Computed values

compound & space group & system & method & remark & net magnetic moment μ [Bohr magnetons per atom] \\
\hline
CrOCl & Pmmn & - & LDA (VWN) & - & 1.00 \\
cubic K$_2$MoCl$_6$ & Fm$\bar{3}$m & (111) surface plane, 22.5 Å thick & DFT (PBEsol) & - & 0.22 \\
Cu2SeO5 & C2/m & - & DFT (PBE) & - & 0.03 \\
cubic Mg$_3$Tm & Pm$\bar{3}$m & - & r2SCAN meta-GGA & - & 0.39 \\
brezinaite (Cr$_3$S$_4$) & C2/m & (001) surface plane, 5.4 Å thick & PW91 & - & 0.91 \\
monoclinic H$_4$MnO$_2$Br$_2$ & C2/m & - & HSE06 hybrid DFT & - & 0.56 \\
cubic FeGa & Pm$\bar{3}$m & (110) surface plane, 10.2 Å thick & DFT-LDA & doubtful & 0.71 \\
tetragonal CaCo$_2$P$_2$ & I4/mmm & - & r2SCAN meta-GGA & - & 0.26 \\
cubic K$_2$CrF$_6$ & Fm$\bar{3}$m & - & HSE06 hybrid DFT & - & 0.22 \\
Bi2ScFeO6 & R3 & - & WC & - & 0.50 \\
FeYAsS & P4/nmm & (100) surface, 8.9 Å film & DFT (PBEsol) & - & 0.49 \\
YMnAl & - & (100) film, about 10 Å thick (on the ordered crystal's own axes), with Ga for the outermost Al & DFT (PBEsol) & - & 0.84 \\
PtNi$_3$ & - & (111) slab, ca. 8 Å thick, outermost platinum exchanged for germanium & DFT (PBEsol) & - & 0.35 \\
C38-type MnAlGe & - & (100) surface plane, 9.6 Å thick & DFT (PBEsol) & - & 0.75 \\
NiPd & - & (110) slab, thickness ≈ 8 Å, indexed as {100} in the underlying cubic cell, Co substituted for the outermost Ni & DFT (PBEsol) & - & 0.87 \\
monoclinic CoNi$_4$ & C2/m & (001) surface plane, 15.7 Å thick & r2SCAN meta-GGA & - & 0.93 \\
FeCoNi & - & (100) film, about 12 Å thick ({0001} on the underlying hexagonal axes) & DFT (PBEsol) & - & 1.40 \\
Mn4Sb3As & P-6m2 & - & PW91 & - & 1.56 \\
CoFe & - & (11$\bar{2}$0) slab, ca. 9 Å thick, outermost iron exchanged for titanium & DFT (PBE) & doubtful: the cells may differ in a second way, such as a distortion that only some of them made, so their differences needn't come from the stated change & 1.47 \\
Mn2IrAu & P4/mmm & - & DFT (PBE) & not the ground state & 1.80 \\
Fe$_3$Ni$_2$ & - & (110) slab, thickness ≈ 8 Å, indexed as {321} in the underlying cubic cell, Ru substituted for the outermost Fe & DFT (PBE) & - & 1.45 \\
cubic PaS$_2$ & Fm$\bar{3}$m & - & DFT (PBEsol) & - & 0.33 \\
monoclinic MoPtS$_3$Se & Pm & - & DFT-LDA & - & 0.00 \\
monoclinic Co$_2$AgPd & P2/m & - & DFT (PBEsol) & - & 0.95 \\